We ran r2SCAN+rVV10 on a cubic ZnO (100) slab model (rock salt, Fm-3m, 4 cation layers, no substrate) (clean surface) (remark: not checked against measurements) and found that its effective coordination number in cation layer 1 (counted from the surface, mean of both faces) is 5.0 and its effective coordination number in cation layer 2 (counted from the surface, mean of both faces) is 6.0.
When a freestanding (110)-oriented HfO2 thin film 8 cation layers thick, cut from the ferroelectric orthorhombic Pca2_1 phase (polar axis along c, 3 HCl adsorbed on each surface per 36 Å² cell) is calculated with r2SCAN+rVV10 (remark: not checked against measurements; some molecules are loosely bound and turn easily; sensitive to the arrangement of H), the effective coordination number in cation layer 1 (counted from the face with the higher vacuum level) is 6.6, the effective coordination number in cation layer 2 (counted from the face with the higher vacuum level) is 6.4, the effective coordination number in cation layer 3 (counted from the face with the higher vacuum level) is 6.7, the effective coordination number in cation layer 4 (counted from the face with the higher vacuum level) is 6.7, the effective coordination number in cation layer 5 (counted from the face with the higher vacuum level) is 6.7 and the effective coordination number in cation layer 6 (counted from the face with the higher vacuum level) is 6.8.
When a free-standing (112) film of 8 cation layers cut from tetragonal (P42/nmc) Hf0.5Zr0.5O2 (indexed on a 3.6 × 3.6 × 5.2 Å cell, Hf and Zr in alternate planes, with 3 H2O taken up on each face per 37 Å² cell) is calculated with r2SCAN+rVV10 (remark: not checked against measurements; it may have no barrier to the lower form; only metastable), the effective coordination number in cation layer 1 (counted from the surface, mean of both faces) is 5.9, the effective coordination number in cation layer 2 (counted from the surface, mean of both faces) is 6.2, the effective coordination number in cation layer 3 (counted from the surface, mean of both faces) is 6.3 and the effective coordination number in cation layer 4 (counted from the surface, mean of both faces) is 6.3.
We ran r2SCAN+rVV10 on a free-standing (111) film of 10 cation layers cut from polar orthorhombic (Pca21) ZrO2 (polar axis c, with 1 × (F⁻ added on the positive face and O replaced by F on the negative face) per 46 Å² cell) (remark: not checked against measurements) and found that its effective coordination number in cation layer 1 (counted from the polarization's positive face) is 5.9, its effective coordination number in cation layer 2 (counted from the polarization's positive face) is 6.7, its effective coordination number in cation layer 3 (counted from the polarization's positive face) is 6.8, its effective coordination number in cation layer 4 (counted from the polarization's positive face) is 6.8, its effective coordination number in cation layer 5 (counted from the polarization's positive face) is 6.8 and its effective coordination number in cation layer 6 (counted from the polarization's positive face) is 6.8.
We ran r2SCAN+rVV10 on a freestanding anatase (I41/amd) TiO2 (101) slab with 4 cation layers (2×1 cell, with 2 × (O replaced by 2 F) on each face per 39 Å² cell) (remark: not checked against measurements) and found that its effective coordination number in cation layer 1 (counted from the surface, mean of both faces) is 5.7 and its effective coordination number in cation layer 2 (counted from the surface, mean of both faces) is 5.9.
We ran r2SCAN+rVV10 on a cubic MgO (100) slab model (rock salt, Fm-3m, 8 cation layers, no substrate) ((2×2) surface cell of 35 Å², 2 HF adsorbed per side) (remark: not checked against measurements) and found that its effective coordination number in cation layer 1 (counted from the surface, mean of both faces) is 5.2, its effective coordination number in cation layer 2 (counted from the surface, mean of both faces) is 6.0, its effective coordination number in cation layer 3 (counted from the surface, mean of both faces) is 6.0 and its effective coordination number in cation layer 4 (counted from the surface, mean of both faces) is 6.0.
We ran r2SCAN+rVV10 on an unsupported 8-cation-layer slab model of the (0001) surface of α-Al2O3 (corundum, R-3c) (planes indexed using lattice constants 4.8, 4.8, 13.0 Å, after adsorption of 1 HF on each face of the 20 Å² cell) (remark: not checked against measurements) and found that its effective coordination number in cation layer 1 (counted from the surface, mean of both faces) is 4.8, its effective coordination number in cation layer 2 (counted from the surface, mean of both faces) is 5.8, its effective coordination number in cation layer 3 (counted from the surface, mean of both faces) is 5.8 and its effective coordination number in cation layer 4 (counted from the surface, mean of both faces) is 5.8.
We ran r2SCAN+rVV10 on an unsupported 6-cation-layer slab model of the (11-20) surface of α-Ga2O3 (corundum, R-3c) (indices defined for lattice constants 5.0, 5.0, 13.4 Å, nothing adsorbed) (remark: not checked against measurements) and found that its effective coordination number in cation layer 1 (counted from the surface, mean of both faces) is 4.3, its effective coordination number in cation layer 2 (counted from the surface, mean of both faces) is 5.4 and its effective coordination number in cation layer 3 (counted from the surface, mean of both faces) is 5.7.